Computed values

| Crystal | Symmetry | System | Functional | Remark | Result |
|---|---|---|---|---|---|
| alpha-quartz SiO2 | P3221 | P on O's site, charge +1, spin 1, about C1 symmetry, nucleus: O with 2 Si at 1.59 to 1.64 Å, 3.09 Å from the atom with the most spin | r²SCAN on HSE06 geometries | the ground state is unsure; in a test radical the isotropic part was over 25% off the all-electron value | Fermi contact hyperfine coupling a_iso of ¹⁷O -10.6 MHz; ¹⁷O anisotropic HFCC A_aniso (A∥ = A_iso + 2A_aniso) -4.14 MHz |
| monoclinic hafnium dioxide | - | fluorine on the oxygen site paired with nitrogen on the oxygen site, charge +1, spin 1/2, on the O site with 3 Hf at a mean 2.08 Å and the O site with 3 Hf at a mean 2.08 Å, about C1 symmetry, nucleus: O with 3 Hf at 2.06 to 2.16 Å, 2.75 Å from the atom with the most spin | DD-PBE0 on HSE06 geometries | this charge is never the stable one | Fermi contact hyperfine coupling a_iso of ¹⁷O -3.69 MHz; ¹⁷O anisotropic HFCC A_aniso (A∥ = A_iso + 2A_aniso) -3.60 MHz; ¹⁷O quadrupole coupling constant 0.99 MHz; atomic spin population (Voronoi partitioning) 0.020 electrons |